Simulation summary

α-gallium mononitride, boron–vacancy complex (B_Ga–v_Ga), net spin 1 μB at charge +2 and 0 μB at charge +1, in a metastable form at charge +1 by HSE06 + one-dimensional multiphonon theory (remark: the same atoms are lower as another defect; the spin is unsure; may be a broken-symmetry spin state; the carrier changes its orbital on the way; such values missed their lab check badly, and real capture can be far faster) → direct multiphonon capture cross-section at 300 K (hole capture at charge +1) 4.7e-18 cm², direct multiphonon capture cross-section at 150 K (hole capture at charge +1) 1.2e-18 cm², direct multiphonon capture cross-section at 450 K (hole capture at charge +1) 8e-18 cm², direct multiphonon capture coefficient at 300 K (hole capture at charge +1) 4.7e-11 cm³/s, activation energy of the capture cross-section near 300 K (hole capture at charge +1) 0.04 eV
quartz (silicon(IV) oxide) [No. 154], silicon-site iron (Fe_Si), net spin 5 μB at charge -1 and 4 μB at charge -2 by HSE06 + one-dimensional multiphonon theory (remark: the repulsion is overstated; depends on where the coupling is taken; such values missed their lab check badly, and real capture can be far faster) → direct multiphonon capture cross-section at 300 K (electron capture at charge -1) 1.1e-21 cm², direct multiphonon capture cross-section at 150 K (electron capture at charge -1) 4.7e-23 cm², direct multiphonon capture cross-section at 450 K (electron capture at charge -1) 4.5e-21 cm², direct multiphonon capture coefficient at 300 K (electron capture at charge -1) 1.8e-14 cm³/s, activation energy of the capture cross-section near 300 K (electron capture at charge -1) 0.10 eV
monoclinic hafnium(IV) oxide [No. 14], iridium interstitial (Irᵢ), net spin 1 μB at charge 0 and 0 μB at charge -1, in a metastable form at charge 0 by DD-r2SCAN + one-dimensional multiphonon theory with HSE06 coupling (remark: one charge is never the lowest (negative U); such values missed their lab check badly, and real capture can be far faster) → direct multiphonon capture cross-section at 300 K (electron capture at charge 0) 5.6e-20 cm²
4H-carborundum, titanium–vacancy complex (Ti_Si–v_C), on the hexagonal site of C and the quasi-cubic site of Si, net spin 0 μB at charge +2 and 1 μB at charge +1 by r2SCAN + one-dimensional multiphonon theory with HSE06 coupling (remark: such values missed their lab check badly, and real capture can be far faster) → direct multiphonon capture cross-section at 300 K (hole capture at charge +1) 6.3e-20 cm²
indium gallium zinc oxide [No. 10], oxygen-site selenium (Se_O), with its cations ordered, on the O site with 2 Ga + 2 Zn neighbours at a mean 2.03 Å, net spin 0 μB at charge +2 and 1 μB at charge +1 by HSE06 + one-dimensional multiphonon theory (remark: one charge is never the lowest (negative U); one vibration describes it poorly; from an extrapolated curve; other routes probably dominate; such values missed their lab check badly, and real capture can be far faster) → direct multiphonon capture cross-section at 300 K (electron capture at charge +2) 1.8e-16 cm², direct multiphonon capture cross-section at 150 K (electron capture at charge +2) 2.6e-18 cm², direct multiphonon capture cross-section at 450 K (electron capture at charge +2) 9.4e-16 cm², direct multiphonon capture coefficient at 300 K (electron capture at charge +2) 4.3e-09 cm³/s, activation energy of the capture cross-section near 300 K (electron capture at charge +2) 0.13 eV
diamond-cubic Ge [Fd-3m], Sn on Ge's site next to interstitial H, net spin 1 μB at charge 0 and 0 μB at charge -1 by DD-r2SCAN + one-dimensional multiphonon theory with HSE06 coupling (remark: one charge is never the lowest (negative U); from an extrapolated curve; other routes probably dominate; such values missed their lab check badly, and real capture can be far faster) → direct multiphonon capture cross-section at 300 K (electron capture at charge 0) 4.8e-20 cm²
α-Al2O3 [R-3c], interstitial O, net spin 0 μB at charge 0 and 1 μB at charge -1 by DD-r2SCAN + one-dimensional multiphonon theory with HSE06 coupling (remark: a lower electronic state was found; one charge is never the lowest (negative U); other routes probably dominate; such values missed their lab check badly, and real capture can be far faster) → direct multiphonon capture cross-section at 300 K (hole capture at charge -1) 2.8e-21 cm²
beta-Ga2O3 [C2/m], vacancy of O next to interstitial H, on the O site with 3 Ga neighbours at a mean 1.91 Å, net spin 0 μB at charge +3 and 1 μB at charge +2, in a metastable form at charge +3 by r2SCAN + one-dimensional multiphonon theory with HSE06 coupling (remark: it has rearranged away from the named sites; one charge is never the lowest (negative U); the pair isn't bound at some charges; one vibration describes it poorly; from an extrapolated curve; near or past the s-wave limit, so it only shows fast capture; such values missed their lab check badly, and real capture can be far faster) → direct multiphonon capture cross-section at 300 K (electron capture at charge +3) 1.4e-11 cm²
beta-Si3N4 [P63/m], Se on N's site, on the N site with 3 Si neighbours at a mean 1.73 Å, net spin 1 μB at charge 0 and 0 μB at charge -1 by HISS + one-dimensional multiphonon theory with HSE06 coupling (remark: one charge is never the lowest (negative U); such values missed their lab check badly, and real capture can be far faster) → direct multiphonon capture cross-section at 300 K (electron capture at charge 0) 1.3e-16 cm²
monoclinic zirconium(IV) oxide, oxygen-site tellurium (Te_O), on the O site with 3 Zr neighbours at a mean 2.09 Å, net spin 1 μB at charge +3 and 0 μB at charge +2, in a metastable form at charge +3 by r2SCAN + one-dimensional multiphonon theory with HSE06 coupling (remark: it has rearranged away from the named sites; one charge is never the lowest (negative U); other routes probably dominate; such values missed their lab check badly, and real capture can be far faster) → direct multiphonon capture cross-section at 300 K (electron capture at charge +3) 1.9e-23 cm²
diamond cubic elemental silicon [No. 227], antimony–chlorine complex (Sb_Si–Clᵢ), net spin 1 μB at charge +1 and 0 μB at charge 0, in a metastable form at charge 0 by HISS + one-dimensional multiphonon theory with HSE06 coupling (remark: one charge is never the lowest (negative U); the pair isn't bound at some charges; one vibration describes it poorly; from an extrapolated curve; other routes probably dominate; near or past the s-wave limit, so it only shows fast capture; such values missed their lab check badly, and real capture can be far faster) → direct multiphonon capture cross-section at 300 K (electron capture at charge +1) 5.4e-14 cm²
bixbyite diindium trioxide, indium-site chromium (Cr_In), on the In site with 6 O neighbours at a mean 2.19 Å, net spin 1 μB at charge +2 and 2 μB at charge +1 by HISS + one-dimensional multiphonon theory with HSE06 coupling (remark: the carrier changes its orbital on the way; the host also self-traps holes; the repulsion is overstated; such values missed their lab check badly, and real capture can be far faster) → direct multiphonon capture cross-section at 300 K (hole capture at charge +1) 1.8e-22 cm²
hafnium zirconate [No. 7], hafnium-site yttrium (Y_Hf), net spin 1 μB at charge 0 and 0 μB at charge -1 by HISS + one-dimensional multiphonon theory with HSE06 coupling (remark: the same atoms are lower as another defect; the host also self-traps holes; from an extrapolated curve; near or past the s-wave limit, so it only shows fast capture; such values missed their lab check badly, and real capture can be far faster) → direct multiphonon capture cross-section at 300 K (hole capture at charge -1) 3.6e-13 cm²